Formula, System, Functional, Remark, Result
gas-phase reaction FeCpCl(CO)2 → FeCpCl(CO) + CO, -, r2SCAN-D4//PBE0-D3(BJ), this method missed its lab check; a ground state's spin is unsure, enthalpy of bond dissociation at 298 K 145.3 kJ/mol
gas-phase reaction Al(acnac)3 → Al(acnac)2 + acnac, acnac: 4-methylamino-3-penten-2-onato, ωB97M(2)//PBE0-D3(BJ), not checked against measurements; the program warned about an electronic state, enthalpy of bond dissociation at 298 K 438.3 kJ/mol
gas-phase reaction TiF4(SMe2) → TiF4 + Me2S, -, CCSD(T)//PBE0-D3(BJ), not checked against measurements, enthalpy of bond dissociation at 298 K 54.4 kJ/mol
gas-phase reaction BBr2 → BBr + Br, -, PBE0-D3(BJ), not checked against measurements, "enthalpy of bond dissociation at 298 K 300.1 kJ/mol; reaction entropy ΔS_r (298 K, 1 bar) 107 J/(mol K)"
gas-phase reaction XeF2 → XeF + F, -, CCSD(T)//PBE0-D3(BJ), not checked against measurements, enthalpy of bond dissociation at 298 K 239.3 kJ/mol
gas-phase reaction TaF4(NH2) → TaF4 + NH2, -, r2SCAN-D4//PBE0-D3(BJ), not checked against measurements, enthalpy of bond dissociation at 298 K 398.7 kJ/mol
gas-phase reaction HfCl3(OEt) → HfCl2(OEt) + Cl, -, ωB97M(2)//PBE0-D3(BJ), not checked against measurements, enthalpy of bond dissociation at 298 K 509.4 kJ/mol
the gas-phase reaction TeHCl → TeCl + H, -, CCSD(T)//PBE0-D3(BJ), spin-orbit coupling is treated only roughly, enthalpy of bond dissociation at 298 K 256.8 kJ/mol
gas-phase reaction TaCl4(iPr-amd) → TaCl4 + iPr-amd, "iPr-amd: N,N'-diisopropylacetamidinato", PBE0-D3(BJ), not checked against measurements, "enthalpy of bond dissociation at 298 K 381.9 kJ/mol; reaction entropy ΔS_r (298 K, 1 bar) 224 J/(mol K)"
the gas-phase reaction ZnF(OH) → ZnF + OH, -, PBE0-D3(BJ), not checked against measurements, "enthalpy of bond dissociation at 298 K 388.3 kJ/mol; reaction entropy ΔS_r (298 K, 1 bar) 140 J/(mol K)"
the gas-phase reaction ZrMeCl3 → ZrMeCl2 + Cl, -, CCSD(T)//PBE0-D3(BJ), not checked against measurements, enthalpy of bond dissociation at 298 K 493.6 kJ/mol
the gas-phase reaction ZrCp2(NH2)2 → ZrCp2(NH2) + NH2, -, CCSD(T)//PBE0-D3(BJ), not checked against measurements, enthalpy of bond dissociation at 298 K 334.6 kJ/mol